Computed values

formula & space group & system & theory & remark & result \\
\hline
lithium oxide & Fm-3m & +0.8% biaxial strain in the (110) plane & r2SCAN-L & - & E_strain 0.576 meV atom⁻¹ \\
hexagonal cadmium selenide & - & +1% biaxial strain in the (10-10) plane & PBEsol & - & E_strain 1.214 meV atom⁻¹; mean in-plane stress σ∥ (positive = tensile) 0.694 GPa \\
cadmium cyanamide & R-3m & +1.5% uniaxial strain along [11-20] & BLYP & - & E_strain 0.646 meV atom⁻¹; tension-positive uniaxial stress 1.023 GPa \\
Sn4SSeTe2 & R3m & +3.6% biaxial strain in the (11-20) plane & optB88-vdW & doubtful: the cells may differ in a second way, such as a distortion that only some of them made, so their differences needn't come from the stated change & E_strain 13.15 meV atom⁻¹ \\